Task: estimate the G0W0@ωB97X-D3(BJ)//ωB97X-D3(BJ) result for gaseous Mo(Me-amd)2 (name: bis(N,N'-dimethylacetamidinato)molybdenum) (remark: not checked against measurements).
Answer: negative of the energy of occupied level 7 relative to vacuum, counted from the highest, degenerate levels grouped 8.5 eV, negative of the energy of occupied level 8 relative to vacuum, counted from the highest, degenerate levels grouped 9.2 eV, negative of the energy of occupied level 9 relative to vacuum, counted from the highest, degenerate levels grouped 10.0 eV, negative of the energy of occupied level 10 relative to vacuum, counted from the highest, degenerate levels grouped 10.3 eV, negative of the energy of occupied level 11 relative to vacuum, counted from the highest, degenerate levels grouped 10.6 eV and negative of the energy of occupied level 12 relative to vacuum, counted from the highest, degenerate levels grouped 11.2 eV

Q: What does G0W0@ωB97X-D3(BJ)//ωB97X-D3(BJ) give for gaseous ZrCpCl (name: chloro(cyclopentadienyl)zirconium) (remark: not checked against measurements)?
A: The negative of the energy of occupied level 7 relative to vacuum, counted from the highest, degenerate levels grouped is 13.9 eV, the negative of the energy of occupied level 8 relative to vacuum, counted from the highest, degenerate levels grouped is 14.2 eV, the negative of the energy of occupied level 9 relative to vacuum, counted from the highest, degenerate levels grouped is 18.1 eV, the negative of the energy of occupied level 10 relative to vacuum, counted from the highest, degenerate levels grouped is 18.5 eV, the negative of the energy of occupied level 11 relative to vacuum, counted from the highest, degenerate levels grouped is 23.0 eV and the negative of the energy of occupied level 12 relative to vacuum, counted from the highest, degenerate levels grouped is 23.3 eV.

Task: estimate the G0W0@ωB97X-D3(BJ)//ωB97X-D3(BJ) result for gaseous Si(NCO)3 (name: tris(isocyanato)silicon) (remark: not checked against measurements).
Answer: negative of the energy of occupied level 7 relative to vacuum, counted from the highest, degenerate levels grouped 16.5 eV, negative of the energy of occupied level 8 relative to vacuum, counted from the highest, degenerate levels grouped 16.7 eV, negative of the energy of occupied level 9 relative to vacuum, counted from the highest, degenerate levels grouped 17.7 eV, negative of the energy of occupied level 10 relative to vacuum, counted from the highest, degenerate levels grouped 19.0 eV, negative of the energy of occupied level 11 relative to vacuum, counted from the highest, degenerate levels grouped 22.1 eV and negative of the energy of occupied level 12 relative to vacuum, counted from the highest, degenerate levels grouped 29.6 eV

Q: What does G0W0@ωB97X-D3(BJ)//ωB97X-D3(BJ) give for gaseous Si(GeH3)F3 (name: trifluoro(germyl)silane)?
A: The negative of the energy of occupied level 7 relative to vacuum, counted from the highest, degenerate levels grouped is 18.2 eV and the negative of the energy of occupied level 8 relative to vacuum, counted from the highest, degenerate levels grouped is 19.4 eV.

Task: estimate the G0W0@ωB97X-D3(BJ)//ωB97X-D3(BJ) result for gaseous MoCl(PMe3)2 (name: chlorobis(trimethylphosphine)molybdenum) (remark: not checked against measurements).
Answer: negative of the energy of occupied level 7 relative to vacuum, counted from the highest, degenerate levels grouped 9.9 eV, negative of the energy of occupied level 8 relative to vacuum, counted from the highest, degenerate levels grouped 10.1 eV, negative of the energy of occupied level 9 relative to vacuum, counted from the highest, degenerate levels grouped 10.4 eV, negative of the energy of occupied level 10 relative to vacuum, counted from the highest, degenerate levels grouped 11.1 eV, negative of the energy of occupied level 11 relative to vacuum, counted from the highest, degenerate levels grouped 11.4 eV and negative of the energy of occupied level 12 relative to vacuum, counted from the highest, degenerate levels grouped 11.8 eV

Q: What does G0W0@ωB97X-D3(BJ)//ωB97X-D3(BJ) give for gaseous Ti(MeCp)F3 (name: trifluoro(methylcyclopentadienyl)titanium) (remark: not checked against measurements)?
A: The negative of the energy of occupied level 7 relative to vacuum, counted from the highest, degenerate levels grouped is 14.1 eV, the negative of the energy of occupied level 8 relative to vacuum, counted from the highest, degenerate levels grouped is 14.1 eV, the negative of the energy of occupied level 9 relative to vacuum, counted from the highest, degenerate levels grouped is 14.3 eV, the negative of the energy of occupied level 10 relative to vacuum, counted from the highest, degenerate levels grouped is 14.5 eV, the negative of the energy of occupied level 11 relative to vacuum, counted from the highest, degenerate levels grouped is 14.7 eV and the negative of the energy of occupied level 12 relative to vacuum, counted from the highest, degenerate levels grouped is 15.0 eV.

Task: estimate the G0W0@ωB97X-D3(BJ)//ωB97X-D3(BJ) result for gaseous Hf(OMe)4(NHMe2) (name: (dimethylamine)tetramethoxohafnium) (remark: not checked against measurements).
Answer: negative of the energy of occupied level 7 relative to vacuum, counted from the highest, degenerate levels grouped 14.3 eV, negative of the energy of occupied level 8 relative to vacuum, counted from the highest, degenerate levels grouped 14.4 eV, negative of the energy of occupied level 9 relative to vacuum, counted from the highest, degenerate levels grouped 14.8 eV, negative of the energy of occupied level 10 relative to vacuum, counted from the highest, degenerate levels grouped 14.9 eV, negative of the energy of occupied level 11 relative to vacuum, counted from the highest, degenerate levels grouped 15.1 eV and negative of the energy of occupied level 12 relative to vacuum, counted from the highest, degenerate levels grouped 15.2 eV

Task: estimate the G0W0@ωB97X-D3(BJ)//ωB97X-D3(BJ) result for gaseous AuCl2 (name: gold dichloride) (remark: not checked against measurements).
Answer: negative of the energy of occupied level 7 relative to vacuum, counted from the highest, degenerate levels grouped 12.7 eV, negative of the energy of occupied level 8 relative to vacuum, counted from the highest, degenerate levels grouped 12.9 eV, negative of the energy of occupied level 9 relative to vacuum, counted from the highest, degenerate levels grouped 13.0 eV, negative of the energy of occupied level 10 relative to vacuum, counted from the highest, degenerate levels grouped 13.2 eV, negative of the energy of occupied level 11 relative to vacuum, counted from the highest, degenerate levels grouped 13.4 eV and negative of the energy of occupied level 12 relative to vacuum, counted from the highest, degenerate levels grouped 14.5 eV